Simulation summary

quartz (silicon dioxide) in No. 154, P atom occupying an O lattice site (PO), spin-polarized, total moment 1 μB at charge state 0 and 0 μB at charge state -1
functional: r2SCAN meta-GGA
remark: such values missed their lab check
emission linewidth at 0 K for electron capture by the 0 charge state: 0.61 eV
PL band width W(0 K) for hole capture by the -1 state: 0.61 eV

elementary step CCCC* → 2C2* on the Ru(10$\bar{1}$5) surface
functional: rev-vdW-DF2
remark: this method missed its lab check
E$_{a}$ from the adsorbed reactant: 0.53 eV

elementary step SiF$_{3}$* + * → SiF$_{2}$* + F* on CoSi$_{2}$(111) with Si termination
functional: rev-vdW-DF2
remark: this method missed its lab check
E$_{a}$ from the adsorbed reactant: 0.67 eV

clean (100) surface of silicon with p(2×2) ordering of buckled dimers, Mo atom (in ClMoO2; bonded to 2 O and Cl, and to Si of the surface) of the adsorbed product of the step MoO2Cl2 → MoO2Cl* + Cl*, adsorbed at a surface density of 0.85 × 10¹⁴ per cm²
functional: r2SCAN+rVV10
remark: the product may have lower forms
distance from Mo to its nearest bonded O neighbour: 1.66 Å
longest Mo–O bond length: 1.91 Å
d(Mo–Cl): 2.29 Å
Mo(adsorbate)-Si(surface) bond distance: 2.50 Å
height z (z = 0 at the top heavy atom of the adsorbate-free surface): 1.6 Å

trimolybdenum silicide in No. 223, Al atom occupying a Si lattice site (AlSi)
functional: DFT (PBEsol)
remark: not checked against measurements
relative formation energy of Al (most stable site = 0) under extreme Mo-rich conditions, at which a native defect forms at no energy cost: 0.00 eV
relative formation energy of Al (most stable site = 0) under extreme Si-rich conditions, at which a native defect forms at no energy cost: 0.64 eV
relative formation energy of Al (most stable site = 0) at chemical potentials midway between the two limits: 0.00 eV

bond scission of adsorbed Ir(CH$_{2}$CHCH$_{2}$) that gives Ir(CH$_{2}$CCH$_{2}$)* and H* on iridium (211)
functional: harmonic transition-state theory on r2SCAN+rVV10//rev-vdW-DF2
remark: the same calculation in rev-vdW-DF2 missed its lab check on barriers
200 °C forward rate constant, log10(k/s⁻¹): 7.2
300 °C forward rate constant, log10(k/s⁻¹): 8.2
400 °C forward rate constant, log10(k/s⁻¹): 8.9
log10 k$_{b}$ (s⁻¹ per site, unit coverages) at 300 °C: 4.7

gas-phase dissociative ionization e⁻ + TaCl4(OMe) → TaCl3(OMe)⁺ + Cl + 2 e⁻
functional: ωB97M-V//ωB97X-D3(BJ)
remark: not checked against measurements
0 K thermochemical threshold energy: 10.32 eV

amorphous Si$_{3}$N$_{4}$ with 4.3 NH$_{2}$ and 4.3 NH per 100 Å² of surface, reaction N-H* + Ru(EtCp)2 → N-Ru(EtCp)* + EtCpH (Ru(EtCp)2 = bis(ethylcyclopentadienyl)ruthenium) at a full inhibitor layer of benzoic acid (bound by PhCOOH + NH2* → C7H5O2* + NH3; 4.3 per nm²), less one molecule per cell,, 1.16 nm² supercell, gas pressure 10 Pa
functional: transition-state theory on HSE06-D3(BJ)//r2SCAN+rVV10
remark: not checked against measurements; from a constrained structure, not a true saddle; its edge-sharing tetrahedra may be unusually reactive; one patch of a glass that a learned potential made; the final products' energy is unknown; the slab has a lower form; with estimated vibrations
log10 of the site-normalized net reaction rate in s⁻¹ at 150 °C, with competing channels neglected: -59.1
log10 of the site-normalized net reaction rate in s⁻¹ at 250 °C, with competing channels neglected: -48.1
log10 of the site-normalized net reaction rate in s⁻¹ at 350 °C, with competing channels neglected: -40.6

amorphous indium-zinc oxide (1:3 In:Zn), O atom (bonded to 1 In and 2 Zn; to 1 In and 3 Zn without the defect; 2.56 Å from the defect) at interstitial H (charge -1; as a hydroxyl; nearest metals Zn at 2.2 Å, Zn at 2.4 Å, Zn at 2.4 Å, In at 2.6 Å and Zn at 2.7 Å)
functional: r2SCAN meta-GGA
remark: not checked against measurements; a learned potential made the glass; it may ionize in a larger cell; metals trap two of the electrons, and in HSE06 such forms are almost never as stable as charge +1; includes a lasting rearrangement of the glass; without the cell's charged background, about 0.2 eV higher per unit of positive charge; with the core hole its sign may differ
initial-state oxygen 1s core-electron binding energy minus its mean value in the film without defects: -0.40 eV
initial-state O 1s core-level shift (CLS) from the same atom's binding energy in the pristine structure: -0.09 eV

O_i defect in amorphous In-Zn oxide, cation ratio In:Zn = 5:1, at a site where it rests at charge 0 as a peroxide ion, with O bonded to In at 2.31 Å, In at 2.36 Å, In at 2.42 Å, and O bonded to Zn at 2.06 Å, In at 2.20 Å, In at 2.39 Å, Fermi level at the conduction band minimum, against ½O2
functional: HSE06 (relaxed in HSE06)
remark: a learned potential made the glass; not checked against measurements, and a related check on crystals missed; one site in one model
E$_{f}$ (q = 0): 0.42 eV
E$_{f}$ (q = -2): -0.28 eV

amorphous Al$_{2}$O$_{3}$ with a surface OH density of 7.2 nm⁻², band of the Al-O stretch of OH bonded to Al (mixed with the motion of the slab's own bonds; one mode per cell) at the reacting site before the step O-H* + SiMe3(NMe2) → O-SiMe3* + HNMe2, simulation cell of 1.1 nm²
functional: r2SCAN+rVV10
remark: such values missed their lab check in r2SCAN+rVV10; one small patch, and a learned potential made the glass
harmonic vibrational wavenumber ν̃: 824 cm-1
harmonic wavenumber with deuterium substituted for hydrogen: 808 cm-1

gas-phase dissociative electron attachment e⁻ + Ti(NMe2)(OH)3 → Ti(NMe2)(OH)2 + OH⁻
functional: r2SCAN-D4//ωB97X-D3(BJ)
remark: not checked against measurements
0 K thermochemical threshold energy: 3.08 eV

TiN(111) slab capped by a complete O plane in place of the next N plane, with one O–H bond per three capping O atoms, C atom (in C8H27MoN4; bonded to 3 H and N; one of 8 alike) of reacted Mo(NMe2)4 (turned into C8H27MoN4 (with H3 from the slab, on O)), adsorbed at a surface density of 1.08 × 10¹⁴ per cm²
functional: PBEsol ΔSCF on r2SCAN+rVV10 geometries
remark: not checked against measurements; an idealized termination; other products may be lower; the hole is probably overscreened in this small cell
core-level C 1s binding-energy shift (relative to C bonded to 3 H and N in gaseous Mo(NMe2)4, after adding the adsorbate-free surface's work function): -0.69 eV

isolated neutral Sr–Sr diatomic system, collision treated classically, repulsive wall only, lowest state found, as a function of relative translational energy
functional: scalar-relativistic ωB97M-V
remark: not checked against measurements
transport cross section at 100 eV: 5.33 Å²
transport cross section at 300 eV: 3.15 Å²
transport cross section at 1000 eV: 1.60 Å²
transport cross section at 3000 eV: 0.832 Å²

In-Ga-Zn oxide (amorphous, 10:1:1 metal atomic ratio), In atom (bonded to 6 O; 2.56 Å from the defect) at interstitial H (charge +1; as a hydroxyl; nearest metals Zn at 2.2 Å, In at 2.6 Å, In at 2.7 Å, In at 2.8 Å and In at 2.9 Å)
functional: r2SCAN meta-GGA
remark: such values missed their lab check, which had only other elements; a learned potential made the glass
¹¹⁵In C_Q: 198 MHz
EFG asymmetry parameter η: 0.83

titanium disilicide in No. 63, O substituting for Ti in an off-center position
functional: LAK + defect scattering theory
remark: not checked against measurements
direction-averaged residual resistivity per atomic percent in the dilute limit: 123 μΩ cm per at.%

W in place of one Mo atom 3.0 Å below the Mo(100) surface
functional: r2SCAN+rVV10 on rescaled rev-vdW-DF2 geometries
remark: the same calculation in rev-vdW-DF2 missed its lab check on pure metals
W_Mo defect formation energy with chemical potentials from solid W and solid Mo: 0.01 eV
impurity segregation energy, E(this site) − E(same site type 4.6 Å deep): -0.02 eV

isolated Cs⁰–Au⁰ atom pair, lowest-lying state found, central collision (b = 0), energy in the centre-of-mass frame
functional: scalar-relativistic MP2
remark: not checked against measurements; less sure, as one determinant describes the pair poorly
minimum interatomic separation R$_{min}$ in a collision at 1000 eV: 0.781 Å

monoclinic hafnium dioxide, Rh atom occupying a Hf lattice site (RhHf), spin-polarized, total moment 1 μB at charge state -4 and 0 μB at charge state -5
functional: DD-r2SCAN
remark: one charge is never the lowest (negative U)
configuration coordinate displacement ΔQ for the -4/-5 transition: 4.64 amu^½ Å
ΔR$_{max}$ between charge states -4 and -5: 0.38 Å

gas-phase reaction AlH(CH3)Br → AlHBr + CH3
functional: r2SCAN+rVV10//PBE0-D3(BJ)
remark: not checked against measurements
molar enthalpy of reaction at 298 K: 317.6 kJ/mol

acac* + CH$_{3}$CH$_{2}$OH* → Hacac* + CH$_{3}$CH$_{2}$O* on Rh(111), Hacac: acetylacetone (enol), acac: acetylacetonate
functional: harmonic transition-state theory on RPBE//rev-vdW-DF2
log10 k$_{b}$ (s⁻¹ per site, unit coverages) at 300 °C: 11.4

otherwise H-covered Ge(110), band of the antisymmetric deformation of GeH3 bonded to Ge (2 modes per cell) at the reacting site after the step GeH4(g) → GeH3* + H* (at two bonded surface atoms (bare Ge and bare Ge)), 1.4 nm² cell
functional: r2SCAN+rVV10
remark: the product may have lower forms
intensity-weighted average harmonic wavenumber: 871 cm-1
harmonic wavenumber with deuterium substituted for hydrogen: 619 cm-1

reaction RuF5* + Si* → RuF4* + SiF* on Ru/Si-terminated CsCl-type RuSi(110)
functional: RPBE//rev-vdW-DF2
remark: this method puts whole depositions too far uphill
energy of reaction with all species adsorbed separately: -1.33 eV

an isolated pair of neutral S and La atoms, lowest electronic state found
functional: scalar-relativistic r2SCAN
energy spacing of the two most stable electronic configurations identified at an interatomic distance of 0.3 Å: 0.20 eV
energy spacing of the two most stable electronic configurations identified at an interatomic distance of 0.35 Å: 0.66 eV
energy spacing of the two most stable electronic configurations identified at an interatomic distance of 0.9 Å: 0.56 eV
energy spacing of the two most stable electronic configurations identified at an interatomic distance of 1 Å: 0.16 eV
energy spacing of the two most stable electronic configurations identified at an interatomic distance of 1.1 Å: 0.17 eV
energy spacing of the two most stable electronic configurations identified at an interatomic distance of 1.2 Å: 0.62 eV

monoclinic HfO$_{2}$, space group P21/c, doped with yttrium (6.25% of cation sites) and containing 1.56% compensating oxygen vacancies, on a (001) polar-phase template at +1% epitaxial strain, in its own energetically favored orientation, one Hf$_{30}$Y$_{2}$O$_{63}$ quasirandom configuration
functional: DFT-LDA
remark: not checked against measurements
mean strain-clamped static permittivity, electronic plus ionic: 17.8
static ε$_{zz}$ at fixed strain, z along the film normal, the long axis along z and the twofold axis normal to z: 14.8
direction-averaged optical permittivity: 4.93
smallest principal static relative permittivity, strain-clamped: 14.6
intermediate principal component of the static permittivity tensor (clamped): 19.1
highest principal component of the static clamped-strain permittivity: 19.7

F-covered NiAl(110) at a coverage of 26.0 F atoms/nm², starting from the clean surface, cell area 0.92 nm²
functional: r2SCAN+rVV10
remark: a rebuilt layer, which a real surface needn't reach; this method missed its lab check on level shifts
electronic work function: 6.03 eV
modification-induced work function change, ΔΦ: 1.16 eV

reaction of [Ga(H$_{2}$O)$_{6}$]³⁺ with C$_{2}$H$_{2}$N$_{3}$⁻ in water to give [Ga(C$_{2}$H$_{3}$N$_{3}$)(OH)(H$_{2}$O)$_{4}$]²⁺ and H$_{2}$O, ligand, in any protonation state: 1,2,3-triazole
functional: r2SCAN-D4/SMD//B3LYP-D4 with 12 explicit outer waters
remark: the same calculation in ωB97M-V/SMD missed its lab check; the method's mean absolute error on like measurements is 1.9 log units
log10 of the association constant at 25 °C: 6.5

electron-attachment-induced cleavage of vapor-phase MoBr$_{5}$ into neutral MoBr$_{4}$ and the atomic bromine anion
functional: r2SCAN-D4//ωB97X-D3(BJ)
remark: not checked against measurements
0 K thermochemical threshold energy: -1.91 eV

gaseous Pt(OH)2, name: dihydroxoplatinum
functional: binary-encounter-Bethe (BEB) theory on Hartree-Fock orbitals with an ωB97M-V threshold
remark: not checked against measurements; its ionization threshold is unsure; Hartree-Fock's electronic state may differ from DFT's; a ground state's spin is unsure
maximum total electron ionization cross section σ$_{max}$: 8.78 Å²
energy of the electron-impact ionisation cross-section maximum: 90 eV

a-Ta$_{2}$O$_{5}$ (4.7 OH/nm²), H2O adsorbed on a full inhibitor layer of acetylacetone (enol) (bound by Hacac + OH* → C5H7O2* + H2O; 3.1 per nm²), supercell area of 1.27 nm²
functional: optB88-vdW//r2SCAN+rVV10
remark: r2SCAN+rVV10 missed its lab check on layers' densities and losses; one patch of a glass that a learned potential made; the slab has a lower form
E$_{ads}$ of the molecule (negative = bound): -0.55 eV

Zr on W's site beside O on Se's site in free-standing monolayer 2H-WSe2
functional: HSE06 hybrid DFT
remark: not checked against measurements
formation energy when neutral (from hcp Zr, O2 gas, bcc W and solid Se): -2.86 eV

amorphous InGaZnO4 (cooled at 270 K/ps), In atom (bonded to 4 O and 1 H; to 4 O without the defect; 1.97 Å from the defect) at interstitial H (charge -1; as H on metal; nearest metals Ga at 1.7 Å, In at 2.0 Å, In at 2.7 Å, Ga at 3.1 Å and Ga at 3.1 Å)
functional: HSE06 on r2SCAN geometries
remark: such values missed their lab check, which had only other elements; a learned potential made the glass; usually not the lowest form at this charge
¹¹⁵In C_Q: -90 MHz